formula & case & functional & remark & result \\
\hline
H at an interstitial site in amorphous In-Ga-Zn oxide (In:Ga:Zn = 2:2:1 at. ratio) & 168-atom cell, configuration 8 & HSE06 + transition-state theory with r²SCAN prefactors & a learned potential made the glass; the activation energy is too high, to judge by measurements & activation energy for defect diffusion (charge +1, 100–400 °C) 1.00 eV; log D$_{0}$ (base 10, D$_{0}$ in cm²/s) from the Arrhenius relation D = D$_{0}$ exp(-E$_{a}$/kT), q = +1, 100 to 400 °C -1.7 \\
dissociation of adsorbed CH$_{3}$N(CH$_{2}$)NH into adsorbed CH$_{3}$N(CH)NH and H on Pt(111) & - & harmonic transition-state theory on rev-vdW-DF2 & this method missed its lab check on barriers & lg(k$_{fwd}$/s⁻¹) at 200 °C 9.3; lg(k$_{fwd}$/s⁻¹) at 300 °C 10.3; lg(k$_{fwd}$/s⁻¹) at 400 °C 11.0; log₁₀(k_−1/s⁻¹), reverse step, per site with θ = 1 for each reacting adsorbate, T = 300 °C 7.7 \\
a-C:H with 36 at.% H (modeled as C$_{96}$H$_{54}$) & reaction C=C + NH3 → C(NH2)-CH of one molecule with one C=C bond, at one 1.36 Å bond picked for a low transition state, with the attacked C bonded to 3 C, and the double bond's other C to 3 C at angles of 117° and 124° to the bond & r²SCAN+rVV10 & this method missed its lab check on reaction energies; the glass is a bond-switching model & reaction Gibbs energy at 25 °C and 1 bar partial pressure of each gas 0.33 eV; reaction Gibbs energy at 400 °C and 1 bar partial pressure of each gas 1.03 eV; reaction Gibbs energy at 900 °C and 1 bar partial pressure of each gas 1.93 eV \\
hydroxyl-covered monoclinic ZrO$_{2}$($\bar{1}$11) with a bridging OH density of 4.5 × 10¹⁴ cm⁻² & surface O atom (bonded to Zr, and to Ga of the adsorbate; accepting an H bond from O; 0.3 Å above the adsorbate-free surface's top heavy atom) beside the adsorbed product of the step O-H* + GaMe3 → O-GaMe2* + CH4, coverage 0.75 × 10¹⁴ cm⁻² & PBEsol ΔSCF on r²SCAN+rVV10 geometries & its lab check passed, but had no case like this; the product may have lower forms & O 1s binding energy (referenced to the vacuum level of the adsorbate-free surface, calibrated to one measured line) 533.99 eV; ΔBE(O 1s) vs. the substrate peak -0.84 eV \\